{"compound": "Al4P3N", "space_group": "P-43m", "method": "GFN1-xTB (tight binding)", "bulk modulus B [GPa]": 73}
{"compound": "tetragonal In1 N5 Sc4", "space_group": "I4/m", "system": "+2% (001) biaxial strain", "method": "r2SCAN", "total energy per atom referenced to zero strain [meV atom⁻¹]": 10.62, "average in-plane normal stress (+ tensile, − compressive) [GPa]": 7.226}
{"compound": "monoclinic Ge1 N8 Si2 Sn3", "space_group": "Pm", "method": "HSE06@PBE", "theoretical minimum direct band gap [eV]": 2.486}
{"compound": "KLaPt2Sb2", "space_group": "Pmm2", "method": "PBE", "V/N [Å³ per atom]": 27.1}
{"compound": "orthorhombic Al1 Ga3 Sb4", "space_group": "Amm2", "system": "-1% [010] uniaxial strain", "method": "PBE0@PBE", "theoretical minimum direct band gap [eV]": 1.633}
{"compound": "monoclinic Ge3 Se5 Sn2", "space_group": "C2/m", "system": "under biaxial strain of +2% in the (001) plane, other dimensions fixed", "method": "PBEsol", "⟨d_NN⟩ [Å]": 2.801, "shortest Sn nearest-neighbour distance [Å]": 2.860, "distance from Sn to its farthest first-shell neighbor [Å]": 3.006}
{"compound": "Fe2Re", "space_group": "P63/mmc", "method": "r2SCAN", "remark": "doubtful: it includes the strain energy of another functional's geometry", "E_form [eV per atom]": 0.19}
{"compound": "monoclinic Ge1 Sb2 Sn1 Te5", "space_group": "Cm", "system": "-1% [001] uniaxial strain", "method": "PBE", "V/N [Å³ per atom]": 32.9}